Q: What does DFT-r2SCAN give for Mg₆Pd₂Sn (space group Immm)?
A: The ⟨V_Bader⟩(Mg) is 8.5 Å³, the ⟨V_Bader⟩(Pd) is 41.1 Å³ and the ⟨V_Bader⟩(Sn) is 50.5 Å³.

Q: What does r2SCAN+U give for CsRbNpF₆ (space group P3̄1c)?
A: The ⟨V_Bader⟩(Cs) is 38.1 Å³, the ⟨V_Bader⟩(Rb) is 27.0 Å³, the ⟨V_Bader⟩(Np) is 17.0 Å³ and the ⟨V_Bader⟩(F) is 19.1 Å³.